| crystal | symmetry | system | theory | ΔV on adding one Ag atom [Å3] | M_tot(host cell + one Ag atom) − M_tot(host cell) [Bohr magnetons] |
|---|---|---|---|---|---|
| ZrSeS | F4̄3m | silver interstitial defect | r²SCAN+rVV10 | 8.7 | 0.00 |
| Mg₃HgSe₄ | P4̄3m | silver interstitial defect | r²SCAN+rVV10 | 22.1 | 0.00 |
| alpha-quartz germanium dioxide | P3₁21 | silver interstitial defect | r2SCAN | 24.2 | 0.00 |
| CdIn₁₀GeTe₁₂Se₆ | P1 | silver interstitial defect | r²SCAN+rVV10 | 22.1 | 0.00 |
| Cd₃₀SnSe₁₆S₁₆ | Cm | silver interstitial defect | r²SCAN+rVV10 | 32.2 | 0.88 |
| In₂Se₂S | I4₁/amd | silver interstitial defect | r²SCAN+rVV10 | 1.3 | 0.00 |